{"compound": "MgGa2SiN4", "space_group": "I-42m", "system": "In on the Ga site (InGa), 1 in every 10 substituted", "method": "HSE", "computed largest energy gap near the Fermi level [eV]": 3.978, "computed HOMO-LUMO energy gap ΔE_HL [eV]": 3.978}
{"compound": "SbSeCl", "space_group": "P21/m", "method": "rVV10", "bulk elastic modulus [GPa]": 24}
{"compound": "α-molybdenum diboride", "space_group": "P6/mmm", "system": "neutral vacancy on the Mo sublattice (VMo), supercell of 24 atoms", "method": "r²SCAN", "mean radial displacement of the defect's first coordination shell (positive outward) [Å]": -0.044, "largest atomic shift in the host crystal [Å]": 0.047}
{"compound": "Be3CuS4", "space_group": "P-43m", "method": "RPA@r2SCAN", "mixing energy relative to BeS and CuS in the F-43m structure [meV atom⁻¹]": 95.40}
{"compound": "Ge11Si", "space_group": "R3", "system": "neutral Si interstitial, 48-atom cell, Si-rich", "method": "r²SCAN", "ΔE_f [eV]": 4.08}
{"compound": "Sc5IrPt4(101) surface", "space_group": "P4/mmm", "system": "thickness t = 12.8 Å", "method": "HSE", "remark": "doubtful: it includes the strain energy of another functional's geometry", "surface energy γ [J m-2]": 1.92}
{"compound": "Ca2CdCuO4", "space_group": "Cmmm", "method": "MACE-MPA-0 (machine-learned potential)", "mixing energy relative to CaCuO2 and CaCdO2 in the P4/mmm structure [meV atom⁻¹]": 6.230}
{"compound": "hexagonal zinc telluride", "space_group": "P6_3mc", "system": "Sn on the Zn site (SnZn), 1 in every 18 substituted", "method": "rVV10", "remark": "doubtful: it includes the strain energy of another functional's geometry", "substitution energy E_sub [eV]": 1.40}
{"compound": "ordered TaMoS3.5Te0.5", "space_group": "P3m1", "system": "neutral vacancy on the Mo sublattice (VMo) (site 1 of 2), supercell of 36 atoms", "method": "vdW-DF2", "mean density of states in a window of roughly ±0.4 eV centred on E_F [states/eV per atom]": 0.481}
{"compound": "CaPbO3", "space_group": "Pnma", "system": "(001) surface, 5.7 Å film", "method": "r²SCAN", "surface energy γ [J m-2]": 1.03}
{"compound": "MnCdAl4O8", "space_group": "F-43m", "method": "PBEsol+U+SOC", "computed band gap [eV]": 2.60}
{"compound": "Nb4GaGe", "space_group": "P4/mcc", "method": "GGA-PBEsol", "mean density of states in a window of roughly ±0.4 eV centred on E_F [states/eV per atom]": 0.695, "arithmetic mean of the Voigt and Reuss shear moduli [GPa]": 98.63, "VRH-averaged elastic modulus E [GPa]": 251.8, "C11 [GPa]": 299.9, "C12 [GPa]": 121.0, "C13 [GPa]": 144.7}
{"compound": "CsPH", "space_group": "P1", "system": "Rb on the Cs site (RbCs) (10-fold site), 1 in every 12 substituted", "method": "SG4", "substitution energy E_sub [eV]": 0.15}
{"compound": "ordered Hf0.5Ti1.5NbC3", "space_group": "C2/m", "system": "neutral vacancy on the C sublattice (VC) (site 2 of 2), supercell of 36 atoms", "method": "r²SCAN", "mean radial displacement of the defect's first coordination shell (positive outward) [Å]": 0.098, "largest atomic shift in the host crystal [Å]": 0.113}
{"compound": "VRh2Ga", "space_group": "P4/mmm", "system": "Cu on the Rh site (Cu_Rh), 1 in every 16 substituted", "method": "r2SCAN+SOC", "mean density of states in a window of roughly ±0.4 eV centred on E_F [states/eV per atom]": 0.614}
{"compound": "MoAs", "space_group": "P-6m2", "system": "(11-20) surface, 6.6 Å film", "method": "r²SCAN", "computed band gap [eV]": 0.00}
{"compound": "Ba2IrBiO6", "space_group": "P-1", "method": "GGA-PBEsol", "cell length a [Å]": 5.918, "b-axis length [Å]": 5.927, "lattice parameter c [Å]": 5.965, "volumetric mass density [g/cm3]": 8.528, "nearest-neighbor distance averaged over all atoms [Å]": 2.147, "average nearest-neighbor distance around Ba (CN = 12) [Å]": 2.997}
{"compound": "Rb3KH4", "space_group": "Pm-3m", "system": "neutral H vacancy (next to 6 Rb), 32-atom cell, from the pure elements", "method": "PET-OMat-S+D3(BJ) (machine-learned potential)", "ΔE_f [eV]": 1.02}
{"compound": "α-sodium tetrahydroaluminate(101) surface", "system": "thickness t = 13.5 Å", "method": "GW (G₀W₀@PBEsol)", "remark": "doubtful", "computed band gap [eV]": 7.11}
{"compound": "Ru2IrRhCo5Pt", "space_group": "Cm", "method": "GGA-PBEsol", "mean atomic volume [Å³/atom]": 12.3}
{"compound": "FrGaSSe(100) surface", "space_group": "P-1", "system": "thickness t = 5.5 Å", "method": "HSE", "IP [eV]": 5.44}
{"compound": "ilmenite-type zinc metasilicate(11-20) surface", "system": "thickness t = 9.5 Å", "method": "TM", "electron affinity [eV]": 4.08}
{"compound": "polonium(IV) oxide", "space_group": "Fm-3m", "system": "Bi on the Po site (BiPo), 1 in every 16 substituted", "method": "PBEsol+D3(BJ)", "remark": "doubtful: the moment doesn't fit the electron count, so bands are partly filled on this k-mesh", "net magnetic moment of the simulation cell (spin only) [Bohr magnetons]": 0.558, "highest spin moment of any atom [Bohr magnetons]": 0.098}
{"compound": "WMo2Cr(110) surface", "space_group": "F-43m", "system": "thickness t = 6.5 Å", "method": "GGA-PBEsol", "highest spin moment of any atom [Bohr magnetons]": 0.848}
{"compound": "VTi3C3N", "space_group": "R3m", "system": "neutral antisite C on the N sublattice (C_N), supercell of 32 atoms", "method": "GGA-PBEsol", "mean density of states in a window of roughly ±0.4 eV centred on E_F [states/eV per atom]": 0.307}
{"compound": "Bi2InS4Cl", "space_group": "C2/m", "system": "Pb on the Bi site (PbBi), 1 in every 6 substituted", "method": "AM05", "remark": "doubtful: the moment doesn't fit the electron count, so bands are partly filled on this k-mesh", "net magnetic moment of the simulation cell (spin only) [Bohr magnetons]": 0.824, "highest spin moment of any atom [Bohr magnetons]": 0.111}
{"compound": "MgLaPd2Ge2", "system": "(10-10) thin film, film thickness ~8 Å, plane indexed on the ordered lattice, Pt replacing the outermost Pd atoms", "method": "r²SCAN", "mean density of states in a window of roughly ±0.2 eV centred on E_F [states/eV per atom]": 0.400}
{"compound": "ordered PbS0.375Se0.125Te0.5", "space_group": "R-3m", "system": "neutral vacancy on the Te sublattice (VTe) (site 2 of 2), 32-atom cell, chemical potentials of the pure elements", "method": "GGA-PBEsol", "ΔE_f [eV]": 2.14}
{"compound": "Li2UN2", "space_group": "P-3m1", "system": "(10-11) surface, 10.5 Å film", "method": "GGA-PBEsol", "mean density of states in a window of roughly ±0.2 eV centred on E_F [states/eV per atom]": 0.840, "degree of spin polarisation around E_F [%]": 74.51, "highest spin moment of any atom [Bohr magnetons]": 1.374}
{"compound": "NaPt3O4", "space_group": "Pm-3n", "system": "Pd on the Pt site (PdPt), 1 in every 12 substituted", "method": "LDA", "remark": "doubtful: it includes the strain energy of another functional's geometry", "substitution energy E_sub [eV]": -0.08}
{"compound": "Zr4RuRh(110) surface", "space_group": "P4/mmm", "system": "thickness t = 6.9 Å", "method": "r²SCAN", "work function φ [eV]": 3.76}
{"compound": "SrMgAl4", "space_group": "P-3m1", "system": "Cd on the Mg site (CdMg), 1 in every 9 substituted", "method": "HSE", "remark": "doubtful", "mean density of states in a window of roughly ±0.4 eV centred on E_F [states/eV per atom]": 0.424}